DFT results

Crystal  Space group  System  Method  Remark  Result  experimental value
Ge$_{3}$Si$_{4}$  I$\bar{4}$m2, no. 119  neutral vacancy on the Ge sublattice ($\mathrm{V_{Ge}}$) (site 4 of 4), 28-atom supercell, Ge-rich conditions  PBEsol  -  formation energy E$_{f}$ 2.99 eV  -
lithium cadmium borate  P$\bar{1}$, no. 2  (110) slab, slab thickness = 13.1 Å  r2SCAN  -  E$_{vac}$ − E$_{CBM}$ 2.50 eV  -
AuAg$_{4}$  I4/mmm, no. 139  -  r2SCAN  -  cell parameter a 2.882 Å; c 20.83 Å; theoretical density 12.06 g/cc; mean NN distance 2.882 Å; smallest interatomic separation 2.882 Å  -
Ag$_{2}$SbF$_{8}$  C2/m, no. 12  -  BEEF-vdW  doubtful: it includes the strain energy of another functional's geometry  formation energy from the elements -1.85 eV per atom  -
Rb$_{2}$ZrBr$_{6}$  Fm$\bar{3}$m, no. 225  (111) slab, slab thickness = 12.3 Å  SevenNet-0 (machine-learned potential)  -  surface energy γ 0.02 J/m²  -
θ-aluminium oxide  C2/m, no. 12  Pb on the Al site ($\mathrm{Pb_{Al}}$) (6-fold site), on 1 of 12 sublattice sites  revTPSS  -  calculated maximum gap around the Fermi energy 2.699 eV; calculated HOMO-LUMO energy gap ΔE$_{HL}$ 0.000 eV  undoped Al2O3 (θ, C2/m): band gap = 7.4 eV
Y4Ir3Cu  P4/mmm  -  PBEsol  -  volume 19.6 Å^3/atom  -
alpha-Gd$_{2}$NCl$_{3}$  -  neutral vacancy on the Cl sublattice ($\mathrm{V_{Cl}}$) (4-fold site), simulation box of 24 atoms  PBEsol  -  average outward relaxation of the first-neighbor shell around the defect 0.037 Å; greatest distance moved by any host atom 0.450 Å  -
ordered Ga$_{0.875}$Al$_{0.125}$P$_{0.25}$As$_{0.75}$  R3m, no. 160  Fe on the Ga site ($\mathrm{Fe_{Ga}}$) (site 6 of 7), on 1 of 21 sublattice sites  r2SCAN  -  net spin magnetization integrated over the cell 5 μ_B; largest single-site spin moment (m$_{max}$) 3.601 μ_B  -
Mg$_{4}$AgIn$_{5}$  P4/mmm, no. 123  (110) slab, slab thickness = 6.8 Å  r2SCAN+SOC  doubtful  density of states within about 0.2 eV of the Fermi energy 0.441 states/eV per atom  -
Ca$_{2}$RhZn$_{3}$  -  film, in (10$\bar{1}$0) orientation,, approximately 9 Å thick, indexed in the ordered unit cell, with Sr on the outermost Ca sites  r2SCAN  -  work function Φ 2.24 eV  -
HfPtPd2  P4/mmm  -  PET-MAD-S 1.6 (machine-learned potential)  -  elastic constant C$_{44}$ 86.63 GPa; Poisson's ratio ν$_{H}$ in the Hill approximation 0.305  -
CaNiGa6  P4/mmm  In substituting for Ga (9-fold site), 1 in 24  PBEsol  -  substitutional energy 0.43 eV  -
H6AlO4I  C2/c  Se substituting for I, 1 in 4  r2SCAN+D3(BJ)-ATM  -  net spin magnetization integrated over the cell 1 μ_B; largest single-site spin moment (m$_{max}$) 0.565 μ_B  -
MoRuNi  -  film, in (010) orientation,, film thickness ~8 Å, plane indexed on the ordered lattice  HSE06  -  work function Φ 4.80 eV  -
paramontroseite vanadium dioxide  Pnma, no. 62  Pb on the vanadium site ($\mathrm{Pb_{V}}$), x_Pb = 12.5%  r2SCAN+rVV10  -  density of states within about 0.4 eV of the Fermi energy 0.217 states/eV per atom; spin polarization ratio near the Fermi energy 91.30 %; net spin magnetization integrated over the cell 5 μ_B; largest single-site spin moment (m$_{max}$) 0.979 μ_B  -